Computed values

parallel bilayer GaSe (lower)/CdCl2 (upper) under interlayer sliding (initial stacking AbbA BcA, final stacking AbbA CaB), stacking sequence read from the bottom up, capital letters denote anions, lattice-matched by strain
functional: optB86b-vdW
remark: not checked against measurements; sensitive to the choice of valence shells
interlayer binding energy (in AbbA CaB stacking): 16.87 meV/Å²
sliding barrier relative to AbbA CaB stacking: 13.88 meV per unit cell
sliding barrier per area (out of AbbA CaB stacking): 1.117 meV/Å²
sliding barrier out of AbbA BcA stacking: 12.79 meV per unit cell
peak interlayer shear stress (out of AbbA CaB stacking): 259 MPa

one Re atom on free-standing graphene with a divacancy rebuilt as three pentagons and three heptagons
functional: HSE06+rVV10 on r²SCAN+rVV10 geometries
remark: the same calculation in r2SCAN+rVV10 missed its lab check
Eb at the lowest-energy site, relative to the free atom (positive = bound): 1.66 eV
transition-state energy for penetration relative to the free atom: 0.11 eV
energy of the lowest-energy site referenced to the adatom on the pristine sheet: -1.65 eV
relative energy of the pass-through transition state (zero: adatom on pristine sheet): 0.11 eV

amorphous Al2O3 on amorphous InGaZnO4, O atom (bonded to 1 N at 1.22 Å and 1 In at 2.39 Å with an angle of 117°; bonded to the added N; 4.1 Å into the amorphous InGaZnO4 from the interface) at an O vacancy with added N (charge +5; 3.5 Å into the amorphous InGaZnO4 from the interface) in a stack
functional: DFT-HSE06
remark: one small model of the interface; includes a wider rearrangement of the stack; an unsure alignment; atoms move off their sites; the defect has rebonded away from its first site
ground-state intrinsic atomic orbital (IAO) charge on the oxygen atom: -0.28 e

polar orthorhombic (Pca21) Hf0.5Zr0.5O2 with Y on 6.25% of the cation sites and W on 3.12% of the cation sites, no applied stress, random alloy modelled by one Zr15Hf14Y2WO64 SQS, single-domain, axis convention: 1 the longest axis, 3 parallel to P on the fluorite-referenced branch
functional: DFT-HSE06
remark: not checked against measurements
stiffness coefficient C11: 329 GPa
stiffness coefficient C22: 393 GPa
stiffness coefficient C33: 390 GPa
stiffness coefficient C23: 126 GPa
stiffness coefficient C13: 95 GPa
stiffness coefficient C12: 124 GPa

amorphous In-Ga-Zn-O (In:Ga:Zn = 2:3:1), O atom (bonded to 1 In and 3 Ga; to 1 In and 2 Ga without the defect; 3.44 Å from the defect) at interstitial H (charge -1; as a hydroxyl; nearest metals Zn at 2.3 Å, Zn at 2.4 Å, In at 2.6 Å, Ga at 2.6 Å and Ga at 2.7 Å)
functional: DFT-r2SCAN
remark: not checked against measurements; a learned potential made the glass; metals trap two of the electrons, and in HSE06 such forms are almost never as stable as charge +1; includes a lasting rearrangement of the glass; without the cell's charged background, about 0.2 eV higher per unit of positive charge; with the core hole its sign may differ
initial-state contribution to the O 1s binding energy shift from the average over O atoms in the defect-free film: 0.06 eV
O 1s BE shift (initial state only, same atom, defective minus pristine): 0.31 eV

clean (10-10)-oriented AlN surface, C atom (in C6H18N3Ti; bonded to 3 H and N; C-N 1.47 Å; one of 5 alike) of the adsorbed product of the step Ti(NMe2)4 → Ti(NMe2)3* + NMe2*, areal coverage of 1.08 per square nanometer
functional: PBEsol ΔSCF on r²SCAN+rVV10 geometries
remark: not checked against measurements; the product may have lower forms
C 1s binding energy shift with respect to C bonded to 3 H and N in gaseous tetrakis(dimethylamido)titanium, average of 8 such atoms: -0.04 eV

a-InGaO (In:Ga = 1:5), O atom (neighbours Ga at 1.81 Å (which has 4 O), Ga at 2.03 Å (6 O), Ga at 2.05 Å (5 O), Ga at 2.19 Å (5 O); 2.34 Å from the defect) at an O vacancy (charge +2; the missing O was bonded to 3 Ga; nearest metals Ga at 2.1 Å, Ga at 2.5 Å, Ga at 2.8 Å, Ga at 3.1 Å and Ga at 3.2 Å)
functional: r²SCAN with a full core hole
remark: such values missed their lab check; a learned potential made the glass
defect-induced shift of the same atom's O K-edge onset: -0.55 eV
shift of the intensity-weighted mean energy of the O K-edge absorption vs. the same atom with the defect absent: -0.33 eV

MgF2(110) surface, reaction Mg(PEt3)* + 2 F* → Mg vacancy + MgF2(PEt3)(g) at a top Mg atom (originally bonded to 5 F), 1.58 nm^2 surface supercell
functional: RPBE//r²SCAN+rVV10
remark: not checked against measurements
etch product desorption energy: 3.52 eV